Computed values

Ba1 I4 Li2 (space group C2/m)
functional: HSE
remark: doubtful: two programs disagree under PBEsol
theoretical VBM–CBM gap: 4.98 eV

CsTaOBrCl3 (space group P1)
functional: GGA-PBEsol
volume per atom: 28.6 A^3/atom

Ca1 Ir1 Ru1 Sn2 (space group I-4m2)
functional: HISS+SOC
wavenumber of the lowest-lying optical phonon at the Brillouin zone centre (negative if imaginary): 85.71 cm-1

Sr2AgAuO4 (space group C2/m)
functional: GGA-PBEsol
length of lattice vector a: 7.182 Å
b-axis length: 9.503 Å
lattice constant c: 3.591 Å
D_calc: 7.374 g/cm³
mean nearest-neighbor separation: 2.155 Å
lattice parameter β (conventional cell): 91.17 degrees

Ni1 Sc2 Zn1 (space group Amm2)
functional: SevenNet-l3i5 (machine-learned potential)
remark: without LO-TO splitting
highest optical phonon frequency at Γ: 214 cm-1

ordered Ga0.75Al0.25P0.25As0.75 (space group Pmm2), under uniaxial strain of -1.5% in the [010] direction
functional: GGA-PBEsol
remark: doubtful
εs: 13.8

Au3 P1 S4 (space group I-42m)
functional: LDA
volume per atom: 20.1 A^3/atom

ordered Mg0.5Cd0.5S (space group I-42d)
functional: PET-OMAD-S (machine-learned potential)
remark: without LO-TO splitting
highest optical phonon frequency at Γ: 346 cm-1

NiGaO3 (space group P63/mmc), -0.5% biaxial strain in the (11-20) plane
functional: SevenNet-0 (machine-learned potential)
remark: without LO-TO splitting
highest optical phonon frequency at Γ: 581 cm-1

ordered Mg0.25Cd0.5Hg0.25Te (space group P-42m)
functional: HISS
theoretical VBM–CBM gap: 1.79 eV

As1 Sc2 Te1 (space group R-3m)
functional: MACE-MPA-0 (machine-learned potential)
volume per atom: 23.0 A^3/atom

Ga1 Re3 (space group Fm-3m)
functional: PBEsol+SOC
density of states within about 0.2 eV of the Fermi energy: 0.859 states/eV per atom

Cs1 Te2 V1 (space group C2/c)
functional: r²SCAN
length of lattice vector a: 8.252 Å
b-axis length: 13.69 Å
lattice constant c: 6.400 Å
D_calc: 4.393 g/cm³
mean nearest-neighbor separation: 2.950 Å
lattice parameter β (conventional cell): 113.3 degrees

Ag2 Ge1 In2 O6 (space group C2/m)
functional: MACE-MPA-0+D3(BJ) (machine-learned potential)
ΔHf: -1.33 eV atom⁻¹

Au5 Pb1 (space group R32)
functional: OFR2
density of states within about 0.2 eV of the Fermi energy: 0.285 states/eV per atom

Co4 Zn1 (space group I4/m)
functional: LDA
remark: doubtful: it includes the strain energy of another functional's geometry
ΔHf: 0.06 eV atom⁻¹

Mn1 Mo1 Ta8 (space group P-1)
functional: GGA-PBEsol
volume per atom: 16.7 A^3/atom

ordered Cs0.5Na2.5H2F (space group Cmmm)
functional: LDA
volume per atom: 16.2 A^3/atom

ordered Mg0.5Zn0.5O (space group Pmmn)
functional: r²SCAN
volume per atom: 9.5 A^3/atom

ordered Au2Sn0.5Si0.5Bi2 (space group Pm), biaxially strained by +1.5% in the (001) plane
functional: GGA-PBEsol
remark: without LO-TO splitting
highest optical phonon frequency at Γ: 305 cm-1

Al1 Cs2 F5 (space group P4/mmm)
functional: r²SCAN
CBM effective mass: 0.66 m0

ordered Sn0.5Si0.5HfO4 (space group C2/m), constrained to the SnGe2SiO8 lattice
functional: r²SCAN
mean nearest-neighbor separation: 1.828 Å
mean distance d_avg of the 6 nearest atoms from the Hf site: 1.992 Å

ordered YGa0.5Al0.5 (space group Fm-3m)
functional: HSE
wavenumber of the lowest-lying optical phonon at the Brillouin zone centre (negative if imaginary): 150.7 cm-1

Co2SbAsTe2 (space group P21)
functional: r²SCAN+rVV10
volume per atom: 18.9 A^3/atom